Calculated properties

compound & symmetry & theory & volume [Å³ per atom] \\
\hline
CdIn2GeN4 & I-42m & MACE-MPA-0+D3(BJ) (machine-learned potential) & 14 \\